First-principles data

Hf2AuIn (P4/mmm) | r2SCAN | nearest neighbours (Hf–Au): 2.95 Å | nearest neighbours (In–In): 3.10 Å